| Compound | Case | Theory | Remark | Anisotropic component (A∥ − A_iso)/2 of the ⁹¹Zr hyperfine tensor [MHz] |
|---|---|---|---|---|
| monoclinic zirconia | N-F pair (N_O–F_i), charge -1, spin 1/2, on the O site with 3 Zr at a mean 2.09 Å, about C1 symmetry, nucleus: Zr with 6 O at 2.07 to 2.35 Å, 1 N at 2.13 Å and 1 F at 2.54 Å, 2.13 Å from the atom with the most spin | HSE | this charge is never the stable one; the isotropic part lacks core polarization | -2.03 |